Computed values

- Hf$_2$Zr$_3$Sb$_3$ (P6$_3$/mcm, hexagonal), neutral native Sb interstitial (Sb$_\text{i}$), relative to the pure elements, supercell of 32 atoms: r2SCAN+D3(BJ)-ATM E$_f$ -1.35 eV
- CrIrAl2 (Fm-3m), neutral Al vacancy, 32-atom cell, from the pure elements: SevenNet-l3i5 (machine-learned potential) E$_f$ 2.83 eV